Computed values

| Formula | Space group | Case | Theory | Remark | Result |
|---|---|---|---|---|---|
| outward diffusion of N at the Cu(110) surface | - | 1.8 N atoms/nm², from its most stable site up to 2.15 Å deep to that on the surface | BEEF-vdW on rescaled rev-vdW-DF2 geometries | the same calculation in rev-vdW-DF2 missed its lab check; a host atom moved far off its site | overall energy barrier without zero-point correction 0.05 eV |
| initially bare Si(100), with buckled dimers (p(2×2)), then modified (added H: 3.4 per nm²) | - | recoil ejection of H from the surface, kick along the outward normal to the H atom, which has 1 H-Si bond to the surface and is outermost, 1.18 nm² cell at 0 K, one trajectory after a recoil of 3.7 eV | r2SCAN molecular dynamics | - | force pulling the H atom back toward the surface at 2.14 fs 2.89 eV/Å; force pulling the H atom back toward the surface at 4.94 fs 2.37 eV/Å; force pulling the H atom back toward the surface at 9.13 fs 0.80 eV/Å; force pulling the H atom back toward the surface at 15.1 fs 0.34 eV/Å |
| six-coordinate site of α-AlF3(01-12) | - | reaction Al* + 3 F* + H2(g) → Al vacancy + AlHF2(g) + HF(g) at a top Al atom (originally bonded to 6 F), 1.92 nm² cell | r2SCAN+rVV10 | this method missed its lab check on which materials etch | overall reaction energy, normalised to the number of atoms removed 7.38 eV |
| OH-terminated monoclinic HfO2(001) (7.6 bridging OH nm⁻²) | - | band of the Hf-O stretch of O bonded to three Hf (mixed with the antisymmetric Hf-O stretch of O bonded to three Hf; the lower in wavenumber of 2 such; one mode per cell) at the reacting site after the step O-H* + O-HfCl3* → (O)2HfCl2* + HCl (earlier: HfCl4 binds at O-H and loses Cl as HCl; one surface proton had also moved), 1.1 nm² cell | DFT-PBEsol | the product may have lower forms | mean length of the bonds involved in the stretch 2.156 angstrom |
| MgZn3Se4 | P-43m | interstitial Co, an ordered alloy | r2SCAN with HSE06 band edges | a lower state may be missing; such peaks were too low in GaN | Eem (radiative e⁻ capture, initial charge +2) 1.44 eV |
| rhombohedral lanthanum aluminate | R-3c | hydrogen interstitial defect, net spin 1 μB at charge 0 and 0 μB at charge -1 | DFT-r2SCAN | one charge is never the lowest (negative U); such energies were too low in their lab check | E_opt (vertical), electron photoionization to the conduction band from charge -1 3.16 eV; vertical transition energy for radiative hole capture, initial charge state -1 1.23 eV |
| CaTiO3 (perovskite, 8 f.u. cell, 4 Na in place of Ca, 4 Ta in place of Ti) | - | one quasi-random cell, stress-free | DFT (LDA) | not checked against measurements; the perovskite cell's tilts and polarity may come from its cation order | energy with respect to 0.5 CaTiO3 + 0.5 NaTaO3 in their perovskite phases 60.1 meV per formula unit |
| ordered Hf0.5Zr0.5O2 | Pc | titanium-hydrogen pair (Ti_Hf–H_i), polar orthorhombic phase, Hf and Zr in alternate (001) planes, charge -3, spin 1, about C1 symmetry, nucleus: H with 1 Hf at 1.97 Å, 1 Zr at 1.97 Å and 2 O at 2.15 to 2.17 Å, part of the defect, 2.64 Å from the atom with the most spin | DD-PBE0 on HSE06 geometries | - | ¹H isotropic hyperfine coupling constant -1.29 MHz; ¹H dipolar hyperfine coupling T (A∥ = a_iso + 2T) 4.10 MHz; Voronoi spin population of the atom 0.020 electrons |
| gallium zinc oxide (amorphous, 2 Ga per 1 Zn) | - | Ga atom (bonded to 5 O at 1.84 to 2.10 Å), defect-free, quenched sample 8 | DFT-r2SCAN | such values missed their lab check; a learned potential made the glass | ⁷¹Ga quadrupole coupling C_Q (eQV_zz/h) -18.4 MHz; asymmetry ηQ of the quadrupole coupling tensor 0.24 |
| clean (100) surface of TiN | - | Ge atom (bonded to 4 Cl) of intact adsorbed GeCl4, coverage 0.86 per nm² | r2SCAN ΔSCF on r2SCAN+rVV10 geometries | its lab check passed, but had no case like this; partly dissociated, with a bond stretched by over 18%; a 3p hole stands in for the 3d one | Ge 3d5/2 core-level binding energy (CLBE, Fermi-level reference, aligned to one measured peak) 30.77 eV |
| the gas-phase reaction Hf(OMe)3(OEt) → Hf(OMe)3 + OEt | - | - | PBE0-D3(BJ) | not checked against measurements | reaction entropy ΔSr (298 K, 1 bar) 187 J/(mol K) |
| cubic Y2O3 | Ia-3 | Ca on Y's site next to interstitial H, charge -1, spin 1/2, on the Y site with 6 O at a mean 2.28 Å, about C1 symmetry, nucleus: Ca with 6 O at 2.36 to 2.38 Å, part of the defect, 4.15 Å from the atom with the most spin | DFT-HSE06 | this charge is never the stable one | CQ(⁴³Ca) -3.77 MHz; asymmetry of the EFG tensor 0.07; Voronoi spin population of the atom 0.003 electrons; s-orbital spin population in the atom's PAW sphere 0.001 electrons; net p-electron spin within the atom's projector augmented-wave sphere 0.001 electrons; d contribution to the site's PAW-sphere spin magnetisation 0.001 electrons |
| reaction Al(CH3)* → Al* + CH3* on Al-terminated γ-TiAl(110) precovered with 15.3 Al per nm² | - | 1.37 nm² cell | rev-vdW-DF2 | this method missed its lab check on clean surfaces' barriers | activation barrier relative to the adsorbed reactant 0.69 eV; transition-state energy relative to the separately adsorbed products 0.73 eV; ETS(covered) − ETS(clean), both relative to the gas phase -0.48 eV |
| O vacancy in the vicinity of the a-Al2O3/a-HfO2 interface | - | 5.0 Å into the amorphous Al2O3 from interface 1, at a site bonded to 3 Al, Fermi level at the VBM of amorphous HfO2, against O2 molecules | HISS | one site in one model; includes a wider rearrangement of the stack; not converged with the cell's size; an unsure charge correction; not checked against measurements | E_f (q = +1) 3.26 eV |
| ordered Sc0.125Al0.875N | Cm | chromium-on-scandium substitution, an ordered alloy | DFT-HSE06 | less sure for a partly filled d or f shell; a charge may not be stable; the host's gap may be too narrow; this method missed its lab check | transition level ε(1−/2−) measured down from the CBM 0.17 eV |
| TS1 for Si–N bond cleavage in Si(NH2)3–NH2 (silicon nitride cluster model) by HF2⁻ in water | - | 4 further explicit waters, etchant at 1 mol/L, associative path; at this point: Si-F forms | B3LYP-D4/C-PCM | - | Si-N bond distance (bond to the leaving group) 1.845 angstrom; magnitude of the unstable-mode frequency 158 cm-1; Si-F distance (forming bond) 2.371 angstrom; angle θ between the incipient bond and the bond to the leaving group (LG) 76 ° |
| reaction MoH2Cp2* → MoH2(Cp)* + (Cp)* on Mo(321) precovered with 1.8 (Cp) per nm² | - | 1.67 nm² cell | harmonic transition-state theory on RPBE//rev-vdW-DF2 | the barrier may be far too high, as the path may not begin at the reactant's lowest pose; any barrier to entering the layer is left out; may be too fast, as any rise to the separated fragments isn't counted | log10 of the unblocked reaction probability per gas-surface encounter at 300 °C (no blocking by the layer) -5.5 |
| an extra Ag atom in hydrogenated amorphous silicon carbonitride (SiCN:H) with 21% H | - | mean over cells' lowest sites | DFT-r2SCAN | not checked against measurements; the glass is a bond-switching model; charge or spin leaves the guest in some cells; the guest binds to a flaw of the glass in some cells | transition level ε(1+/0) measured from the VBM 1.35 eV |
| indium gallium oxide (amorphous, 3 In per 1 Ga) | - | O atom (bonded to 4 In; 3.18 Å from the defect) at an O vacancy holding one H (charge +1; as H on metal; the missing O was bonded to 3 In; nearest metals In at 2.2 Å, In at 2.5 Å, In at 2.6 Å, In at 2.8 Å and Ga at 3.0 Å) | HSE06 on r2SCAN geometries | such values missed their lab check; a learned potential made the glass | NQCC C_Q for ¹⁷O 4.07 MHz |
| intermediate of the gas-phase ligand exchange Ni(CH2CHCH2)2 + SiH3N(CH3)2 → Ni(CH2CHCH2)(N(CH3)2) + SiH3CH2CHCH2 | - | singlet, with both the old and the new bonds | r2SCAN-D4//ωB97X-D3(BJ) | not checked against measurements | relative enthalpy at 298 K (vs. separated reactants) 55.6 kJ/mol |
| amorphous In-Zn oxide (In:Zn = 5:1) | - | Zn atom (neighbours O at 1.95, 1.97, 2.01 and 2.02 Å; nearest metal Zn at 3.01 Å; 2.14 Å from the defect) at an O vacancy (charge +2; the missing O was bonded to 1 In and 2 Zn; nearest metals Zn at 2.0 Å, Zn at 2.1 Å, In at 2.3 Å, Zn at 3.2 Å and In at 3.6 Å) | LAK ΔSCF on r2SCAN geometries | not checked against measurements; a learned potential made the glass; without the cell's charged background, about 0.2 eV higher per unit of positive charge | Zn 2p binding energy relative to the average for zinc in the defect-free film 0.59 eV |
| W migration along the Σ5 (210)[001] symmetric tilt grain boundary in fcc Ir | - | - | DFT-PBEsol | the same calculation in r2SCAN missed its lab check | activation energy for migration of the W–vacancy pair on Ir sites along [001] 1.71 eV; activation energy for migration of the W–vacancy pair on Ir sites along [1-20] 2.04 eV; W interstitial/interstitialcy migration energy, [001] direction 1.71 eV; W interstitial/interstitialcy migration energy, [1-20] direction 2.09 eV |
| single Se atom on free-standing 1L h-BN with a four-atom vacancy of one B plus its three first neighbours | - | at the transition state for passing through | r2SCAN+rVV10 | bonds of the sheet break open; within the noise | harmonic wavenumber of the guest with the sheet held still, 3rd highest mode, negative if imaginary -47 cm-1 |
| Al2Sc | Fd-3m | free-standing 1.96 nm thick (111) film, 17 atomic layers, both faces Al-terminated and cut 1.64 Å above the next Sc layer | DFT-r2SCAN | - | relaxed d_1,2 (top layer = 1) 1.460 angstrom; relaxed d_2,3 (top layer = 1) 0.681 angstrom; relaxed d_3,4 (top layer = 1) 0.608 angstrom |
| monoclinic ZrO2 | P21/c | As on O's site, on the O site with 3 Zr neighbours at a mean 2.09 Å, net spin 0 μB at charge +5 and 1 μB at charge +4, in a metastable form at charge +4 | DFT-HSE06 | it has rearranged away from the named sites; one charge is never the lowest (negative U); such energies were too low in their lab check | vertical luminescence energy for conduction-band electron capture, initial defect charge +5 1.30 eV; E_opt (vertical), electron photoionization to the conduction band from charge +4 3.32 eV |
| Al7BN8 | Cm | Gd on Al's site, an ordered alloy, on the 4b site with 4 N neighbours at a mean 1.90 Å, in the growth that favours it most, with chemical potentials relative to the elements of -1.4 eV for Gd and -0.98 eV for Al | r2SCAN with HSE06 band edges | the host itself is unstable; the chemical potentials are unsure; not converged with the cell's size; an unsure finite-size correction; the guest's 4f shell is frozen; not checked against measurements | E_form at the VBM (q = -4) 22.54 eV |
| 4H-silicon carbide | P63mc | silicon-silicon pair (Si_C–Si_C), in its lowest form at each charge | DFT-HSE06 | not checked against measurements | ε(+2/+1) − E_VBM at ΔV/V = -1.5% (hydrostatic) 0.906 eV; ε(+2/+1) − E_VBM at ΔV/V = +1.5% (hydrostatic) 0.811 eV; ε(+2/+1) − E_VBM at -2% biaxial (001) strain 1.022 eV; ε(+2/+1) − E_VBM at +2% biaxial (001) strain 0.545 eV; defect level E(+2/+1) − Ev in the most stable orientation, uniaxially stressed along [100] to -1% strain 0.931 eV; defect level E(+2/+1) − Ev in the most stable orientation, uniaxially stressed along [100] to +1% strain 0.822 eV |
| wurtzite aluminum nitride | - | titanium-zinc pair (Ti_Al–Zn_Al), charge +1, spin 1/2, about Cs symmetry, nucleus: N with 4 Al at 1.89 to 1.90 Å, 2.93 Å from the atom with the most spin, mean of 2 alike | DD-PBE0 on HSE06 geometries | - | isotropic part of the nitrogen-14 hyperfine tensor 2.38 MHz; axial part b of the ¹⁴N hyperfine interaction (A∥ = a_iso + 2b) 2.49 MHz; quadrupolar coupling constant CQ for nitrogen-14 0.29 MHz; Voronoi spin population of the atom 0.044 electrons |
| gas-phase dissociation VCl3(NHtBu) → VCl2(NHtBu) + Cl | - | - | r2SCAN-D4//ωB97X-D3(BJ) | not checked against measurements | bond dissociation energy at 0 K 3.75 eV |
| amorphous indium gallium zinc oxide with an atomic ratio of In:Ga:Zn = 1:1:2 | - | Zn atom (bonded to 4 O; 3.85 Å from the defect) at interstitial H (charge -1; as H on metal; nearest metals Zn at 1.6 Å, In at 1.9 Å, Ga at 2.5 Å, Ga at 3.0 Å and Ga at 3.4 Å) | LAK on r2SCAN geometries | such values missed their lab check; a learned potential made the glass; usually not the lowest form at this charge; includes a lasting rearrangement of the glass | QCC C_Q for Zn-67 21.7 MHz |
| fluorinated alpha-phase Al2O3(1-102) carrying 8.2 on-top F and 8.2 bridging F per nm² | - | etch step *AlF + HF(g) → *AlF-F + H (on 1 O), where F is shared with Al and Al (HF splitting its H-F bond), at a site with one Al that starts bonded to O at 1.83, O at 1.85, O at 1.88, O at 1.94, O at 2.00 and F at 1.93 Å, 1.22 nm² cell | r2SCAN+rVV10 | the surface is metastable, as it has a lower form | energy of the highest occupied state of the initial slab, referenced to vacuum -11.29 eV; vacuum-referenced lowest unoccupied eigenvalue of the slab prior to the step -5.05 eV |
| B1 magnesium oxide | - | lithium-hydrogen pair (Li_Mg–H_i), charge 0 | DFT-r2SCAN | - | atoms-in-molecules (AIM) charge of one magnesium atom 2.8 Å from the defect's center 1.67 e; atoms-in-molecules (AIM) charge of one oxygen atom 3.3 Å from the defect's center -1.67 e; mean QTAIM charge q(Mg) of 2 atoms 3.3 Å from the centre of the defect 1.67 e; atoms-in-molecules (AIM) charge of one magnesium atom 3.4 Å from the defect's center 1.67 e; atoms-in-molecules (AIM) charge of one magnesium atom 3.8 Å from the defect's center 1.67 e |